First-principles data

When the step in which adsorbed Ti(CH3)Cl3 and adsorbed AlCl2 react to give adsorbed Ti(CH3)Cl2 and adsorbed AlCl3 on Al-terminated Al3Ti(110) is calculated with RPBE//rev-vdW-DF2 (remark: this method puts whole depositions too far uphill), the ΔE of reaction with adsorbates at infinite separation is 0.09 eV.